Calculated properties

The (11-20) facet of akimotoite (MgSiO3) (7.1 Å thin film) was studied in DFT (r2SCAN), where its electron affinity χ equals 2.60 eV.